First-principles data

harmonic transition-state theory on rev-vdW-DF2 run on formation of MoO2Br* and Br* from MoO2Br2* on the Mo/N-terminated β-Mo2N(001) slab (remark: this method missed its lab check on barriers; it probably has a faster way to split) finished: log10(k_1/s⁻¹), forward step, T = 200 °C = 10.8, log10(k_1/s⁻¹), forward step, T = 300 °C = 11.1, log10(k_1/s⁻¹), forward step, T = 400 °C = 11.4, common logarithm of the rate constant of the back reaction in s⁻¹ per site, at 300 °C and unit coverages = 11.1, log10 of the fraction of gas-phase collisions with the surface that lead to reaction at 300 °C = 0.0
r2SCAN+rVV10 run on ZrO2:Sc (6.25 cat%) in the monoclinic P21/c phase with compensating V_O on 1.56% of sites, epitaxial constraint: polar phase (001), biaxial strain -1%, orientation of lowest energy for this phase, 1 SQS, Zr30Sc2O63 finished: mean Bader charge on Sc atoms = 2.11 e, mean Bader charge on Zr atoms = 2.68 e, mean Bader charge on O atoms = -1.34 e
ωB97M-V//r2SCAN+rVV10 run on InMe3 adsorbed on bare β-Si3N4(0001), coverage 0.67 per nm², reacted: split into In (on N) and 3 × CH3 (on Si), 3 In-C bonds opened (remark: not checked against measurements; the surface is metastable, as it has a lower form; other products may be lower) finished: reactive chemisorption energy, gas-phase reference (negative = exothermic) = -7.44 eV
PBE0-D3(BJ)//ωB97X-D3(BJ) run on product complex for the gas-phase ligand-exchange reaction MoO2I2 + AlH3 → MoH(O)2I + AlH2I, in the singlet electronic state (remark: not checked against measurements) finished: enthalpy relative to the separated reactants at 298 K = -158.5 kJ/mol